First-principles data

Sr5P8 [C2/m], Sr vacancy, site 2a at 0 0 0, in the growth that favours it most by r2SCAN+rVV10 with HSE06 band edges -> formation energy for E_F in the middle of the band gap 2.18 eV
Mg3HgSe4 [P-43m], Li on Hg's site by r2SCAN+rVV10 with HSE06 band edges (remark: further charges may be stable) -> transition level ε(0/-) measured from the VBM 0.63 eV, transition level ε(0/-) measured down from the CBM 1.70 eV